Calculated properties

When Cs2Ni5Al2O6(AsO4)2 in P-1 is calculated with r2SCAN+U+rVV10 (remark: the magnetic order is undecided), the site magnetic moment (max.) is 1.69 μB, the magnetisation μ0M is 0.21 T and the min(E_non-FM) − EFM is -29 meV per magnetic atom.

We ran r2SCAN meta-GGA on orthorhombic MnGe2O6(110) surface in Pbcn and found that its γ_surf is 1.46 J m-2.

We ran r2SCAN+rVV10 on trigonal Li6Nb5SbF36 in P3 and found that its total magnetic moment per atom is 0.00 μB per atom.

We ran r2SCAN meta-GGA on trigonal Mg12Zn7Al2(0001) surface in P3 and found that its γ_surf is 0.56 J m-2.

We ran r2SCAN meta-GGA on monoclinic WRe in P2_1/m and found that its E_form is 0.04 eV per atom.

When spinel HgAl2S4 (elements: metals) is calculated with r2SCAN meta-GGA, the energy cost of the most favourable interchange of two atoms of different species is 0.97 eV.

When rhombohedral ordered Ba0.5Ca0.5O in R-3m is calculated with r2SCAN meta-GGA, the average volume per atom is 17.3 Å3/atom.

When triclinic Sn6Ge16IrTaO48 in P1 is calculated with r2SCANh, the average volume per atom is 13.1 Å3/atom.

We ran r2SCAN meta-GGA on monoclinic ordered In0.5Ga0.5S in C2/c and found that its E_form is -0.67 eV per atom.

We ran r2SCAN meta-GGA on triclinic W5TcAs12 in P-1 and found that its Young's modulus is 224 GPa.

When Ta2SiTe2Se2 in P21/c is calculated with HSE06 hybrid DFT, the calculated band-gap energy is 0.28 eV.

When Li4CaMg2Si2N6 in C2/m is calculated with r2SCAN meta-GGA, the volumetric mass density is 2.82 g/cc, the energy above the convex hull of competing phases is 53 meV atom⁻¹ and the cohesive energy (E_coh) is 4.37 eV per atom.

We ran r2SCAN meta-GGA on tetragonal KCdAs in P4/nmm and found that its shear modulus μ is 17 GPa and its Young's modulus is 44 GPa.

When trigonal Co7Ni2(10-10) surface in P-31m is calculated with r2SCAN meta-GGA, the WF is 4.52 eV.

When orthorhombic Li2CdGeSeS3 in Pmn2_1 is calculated with HSE06+D3, the average volume per atom is 20.9 Å3/atom.

We ran r2SCAN meta-GGA on the (110) surface of NaSn2I4Br in Cmcm and found that its γ_surf is 0.04 J m-2.

We ran r2SCAN+rVV10 on cryolite-type Na3ScCl6 and found that its shear modulus μ is 14 GPa and its Young's modulus is 35 GPa.

We ran r2SCAN meta-GGA on orthorhombic Ag4Hg4V3O12(AsO4) in Cmc2_1 and found that its average volume per atom is 14.2 Å3/atom.

When hexagonal barium nickel niobate in P6_3/mmc is calculated with DFT (PBEsol), the average volume per atom is 13.7 Å3/atom.

When orthorhombic K6Cu3MnTa2Se4S8 in Fddd is calculated with r2SCAN meta-GGA, the E_form is -1.12 eV per atom.

When monoclinic Li7Fe11O20 in C2/m is calculated with r2SCAN+U, the shear modulus μ is 76 GPa and the Young's modulus is 192 GPa.

When orthorhombic Be3Se2S(100) surface in Cmc2_1 is calculated with r2SCAN+rVV10, the ionization potential (IP) is 6.51 eV.

We ran r2SCAN meta-GGA on NdRu2P2 in I4/mmm and found that its shear modulus μ is 65 GPa and its Young's modulus is 158 GPa.

When cubic MnAuSn(310) surface in F-43m is calculated with r2SCAN meta-GGA, the γ_surf is 1.10 J m-2.